{"compound": "Rh-Al compound RhAl", "space_group": "No. 221", "system": "dissolved Ca, rich limits set by the pure elements or spontaneous vacancies, ignoring other compounds", "method": "RPBE on r2SCAN geometries", "remark": "the same calculation in r2SCAN missed its lab check; may not be converged with the cell's size; this route is in doubt", "equilibrium Ea for Rh-vacancy-assisted diffusion from the ground-state site, Rh-rich [eV]": 8.20, "equilibrium activation energy Q for diffusion via Rh vacancies in the Al-rich limit, measured from its lowest-energy site [eV]": 3.44}